crystal, space group, system, functional, remark, result
orthorhombic tantalum(V) nitride, -, "point defect Au_{i}, Δμi = 0 for all elements, relative to the elemental phases", r²SCAN with HSE06 band edges, a lower state may be missing; not checked against measurements, defect formation energy with EF halfway between the VBM and CBM 1.95 eV; preferred defect charge q with the electron chemical potential at mid-gap 1 e
rhombohedral BTO, "R3m, No. 160", "point defect Zn_{i}, Δμi = 0 for all elements, relative to the elemental phases", HSE06, a lower state may be missing; not checked against measurements, "defect formation energy with EF halfway between the VBM and CBM 2.30 eV; preferred defect charge q with the electron chemical potential at mid-gap 2 e; formation energy (charge +2, Fermi level at VBM) -1.86 eV; formation energy (charge +1, Fermi level at VBM) 1.58 eV"